C8H6N2O2S4 in P-1, pressurized to 1.5 GPa | PBEsol+D3(BJ) | calculated E_gap 1.0 eV
CdSn5O6, free-standing 2D crystal, in-plane ε_xx = ε_yy = -1.6% | DFT-PBEsol | calculated E_gap 1.4 eV
C3H3BrN2O3 in P21/m | mBEEF | calculated E_gap 3.4 eV
Sc5SeS4 in Immm, under uniaxial strain of -0.5% in the [100] direction | r²SCAN-L | calculated E_gap 0.0 eV